LiInGeS$_4$ in I$\bar{4}$; PET-OMAD-S+D3(BJ) (machine-learned potential); min. optical phonon freq. at Γ (imag. as negative) 90.52 cm-1
C10H6N4O4 in Fmmm, at 0.5 GPa; HSE06+D3(BJ); min. optical phonon freq. at Γ (imag. as negative) 86.93 cm-1
FeBiO4 in I41/a; PBEsol; min. optical phonon freq. at Γ (imag. as negative) 76.71 cm-1
K2ZrI4Br2 in I4/m; PBEsol; min. optical phonon freq. at Γ (imag. as negative) -29.11 cm-1; mean electronic dielectric constant ε$_∞$ 4.372; polarization-averaged long-wavelength refractive index 2.091
CaOsFeP2 in I-4m2; PBEsol; min. optical phonon freq. at Γ (imag. as negative) 169.3 cm-1
IrCo$_4$Ni$_3$ in P3m1; PET-OMat-S (machine-learned potential); min. optical phonon freq. at Γ (imag. as negative) 48.38 cm-1
Al2AsSb in R3m; LDA; min. optical phonon freq. at Γ (imag. as negative) 45.44 cm-1
Sc$_4$PtNi$_2$Sn in R$\bar{3}$m; HSEsol; min. optical phonon freq. at Γ (imag. as negative) -46.15 cm-1
Cd$_7$O$_3$Te$_4$ in R3m; MACE-MPA-0 (machine-learned potential); min. optical phonon freq. at Γ (imag. as negative) -47.10 cm-1
Ge$_7$Si$_6$C$_3$ in R3m; MACE-MPA-0 (machine-learned potential); min. optical phonon freq. at Γ (imag. as negative) 33.23 cm-1
TaNbCo$_3$Ni$_3$ in Amm2; PBEsol; min. optical phonon freq. at Γ (imag. as negative) 115.7 cm-1
Zr$_4$CrN$_5$ in R$\bar{3}$m; MACE-MPA-0 (machine-learned potential); min. optical phonon freq. at Γ (imag. as negative) 87.27 cm-1
Cd$_3$ZnTe$_4$ in C2/m; PET-OMAD-S (machine-learned potential); min. optical phonon freq. at Γ (imag. as negative) 10.33 cm-1
CoCu$_4$Al$_2$ in I4mm; MACE-MPA-0 (machine-learned potential); min. optical phonon freq. at Γ (imag. as negative) 64.04 cm-1
Gd$_2$Pd$_6$In in P$\bar{3}$m1; SevenNet-0 (machine-learned potential); min. optical phonon freq. at Γ (imag. as negative) 54.69 cm-1
Y$_3$Tl in Pm$\bar{3}$m, -0.75% isotropic strain within the (111) plane; PBEsol; min. optical phonon freq. at Γ (imag. as negative) 85.81 cm-1